Calculated properties

CsMg(NH)(NH2) (Pnma) by r2SCAN meta-GGA -> main component Vzz of the EFG tensor at Cs -12.4 ×10²¹ V/m², Cs quadrupolar asymmetry parameter ηQ 0.11, modulus of the cesium nuclear quadrupole coupling e²Qq/h 1.02 MHz, highest NQR transition frequency for Cs 0.219 MHz, main component Vzz of the EFG tensor at Mg 1.41 ×10²¹ V/m², Mg quadrupolar asymmetry parameter ηQ 0.44
VMo4 (C2/m) by r2SCAN meta-GGA -> atomic volume 15.2 Å3/atom
Zr6CrSb2 (P-62m) by r2SCAN meta-GGA -> main component Vzz of the EFG tensor at Cr 5.02 ×10²¹ V/m², Cr quadrupolar asymmetry parameter ηQ 0.03, modulus of the chromium nuclear quadrupole coupling e²Qq/h 18.2 MHz, highest NQR transition frequency for Cr 9.10 MHz, main component Vzz of the EFG tensor at Sb 2.06 ×10²¹ V/m², Sb quadrupolar asymmetry parameter ηQ 0.08
HfTiInAl (P4mm) by r2SCAN meta-GGA -> size of the spin moment per titanium atom with spin-orbit interaction included 0.35 μB, net spin magnetisation including spin-orbit coupling 0.48 μB per formula unit
MnPd12Cu6 (R-3) by r2SCAN meta-GGA -> bulk modulus 172 GPa
EuCdSn (P6_3mc), Sn-119 Moessbauer spectrometry by r2SCAN meta-GGA -> chemical isomer shift of tin relative to SnO2 or CaSnO3 1.86 mm/s, Mössbauer quadrupole splitting of tin -0.12 mm/s, main component Vzz of the EFG tensor at Sn 1.41 ×10²¹ V/m², Sn quadrupolar asymmetry parameter ηQ 0.00
YFeSbO6 (P312) by r2SCAN+U -> ab-plane effective electron mass 3.4 m_e, c-axis electron effective mass 3.2 m_e
Sc2RuIr3Si4 (P-4m2) by r2SCAN meta-GGA -> stiffness matrix element C11 263 GPa, stiffness matrix element C12 159 GPa, stiffness matrix element C13 162 GPa, stiffness matrix element C33 270 GPa, stiffness matrix element C44 27.6 GPa, stiffness matrix element C66 59.5 GPa
Ba3Au4Ga2 (C2/m) by r2SCAN meta-GGA -> 4p orbital population per Ga atom (occupied states) 2.7, occupied Ga 4p band center relative to the Fermi level -2.23 eV
Zr2Rh2Al (Immm) by r2SCAN meta-GGA -> average Bader charge of Zr 1.55 e, average Bader charge of Rh -2.24 e, average Bader charge of Al 1.38 e
Cs3Np3SnS8 (R-3m) by r2SCAN+rVV10 -> Np 6d partial density of states at the Fermi level per eV per Np atom 0.15, Np 5f partial density of states at the Fermi level per eV per Np atom 0.72, Sn 5s partial density of states at the Fermi level per eV per Sn atom 0.55, Sn 5p partial density of states at the Fermi level per eV per Sn atom 0.018, S 3p partial density of states at the Fermi level per eV per S atom 0.18
TaFe3 (Fm-3m) by r2SCAN meta-GGA -> net spin moment 1.44 μB/atom
ScPSe3S (P-1) by r2SCAN+rVV10 shifted to the HSE06 gap -> calculated energy difference ΔE (absorption onset minus band gap) 0.30 eV, direct absorption edge (α = 10 μm⁻¹) 2.98 eV, direct optical absorption coefficient α at λ = 589 nm 0.88 per μm, ideal solar conversion efficiency of a 0.5 micron thick PV cell without phonon-assisted absorption 17.0 %
Ni13Pt3 (Amm2) by r2SCAN meta-GGA -> average Bader charge of Ni 0.14 e, average Bader charge of Pt -0.61 e
NiMn2Cl6 (C2/m) by r2SCAN+U+rVV10 -> energy above the hull (EAH) 10 meV atom⁻¹, ρ_calc 3.22 g/cm3
Ag3AuI8 (C2/m) by r2SCAN+rVV10 -> Ag 4d partial density of states at the Fermi level per eV per Ag atom 0.35, Au 5d partial density of states at the Fermi level per eV per Au atom 0.35, I 5p partial density of states at the Fermi level per eV per I atom 0.70